First-principles data

According to PBE, an ultrathin sheet of ordered TaSe1.5S0.5 has a density of states within about 0.4 eV of the Fermi energy of 0.602 states/eV per atom.
According to r²SCAN, Si_C (site 3 of 3) in orthorhombic NbTi3C4 in #47 (1 in 16) has a density of states within about 0.4 eV of the Fermi energy of 0.259 states/eV per atom.
According to r²SCAN, monoclinic ordered HfTa1.5Nb1.5C4 in #8 has a density of states within about 0.4 eV of the Fermi energy of 0.301 states/eV per atom.
At the r²SCAN level, TiNbCuAl5 in P4/mmm shows a density of states within about 0.4 eV of the Fermi energy of 0.655 states/eV per atom.
According to LDA, Ge_P in trigonal B3N2P in #156 (1 in 4) has a density of states within about 0.4 eV of the Fermi energy of 0.071 states/eV per atom.
At the r²SCAN level, a neutral C vacancy (site 5 of 5) in Zr3WTiC5 in R3m (30-atom cell) (remark: doubtful: the cells may differ in a second way, such as a distortion that only some of them made, so their differences needn't come from the stated change) shows a density of states within about 0.4 eV of the Fermi energy of 0.185 states/eV per atom.
According to revPBE, an ultrathin sheet of HfMo2S6 has a density of states within about 0.4 eV of the Fermi energy of 0.458 states/eV per atom.
According to LDA, orthorhombic Rh2Co2NiPtAl6 in #44 has a density of states within about 0.4 eV of the Fermi energy of 0.533 states/eV per atom, a spin polarisation in the vicinity of the Fermi level of 1.36 % and a maximum atom-resolved spin moment of 0.362 μ_B.
According to r²SCAN, TaNbC in P3m1 has a density of states within about 0.4 eV of the Fermi energy of 0.290 states/eV per atom.
At the PBEsol level, Pb_Ga in trigonal ordered In0.5Ga0.5As0.5Sb0.5 in #156 (1 in 9) shows a density of states within about 0.4 eV of the Fermi energy of 0.186 states/eV per atom.
According to r2SCAN+SOC, P_Se (site 3 of 4) in orthorhombic WMo2ReSe8 in #44 (12.5% P) (remark: doubtful: the average over energy may be far from the value at the Fermi level itself, and can even change the other way) has a density of states within about 0.4 eV of the Fermi energy of 0.335 states/eV per atom.
At the PBE level, Si_i[0] in orthorhombic MoPt2Si3 in #26 (24-atom cell) shows a density of states within about 0.4 eV of the Fermi energy of 0.346 states/eV per atom.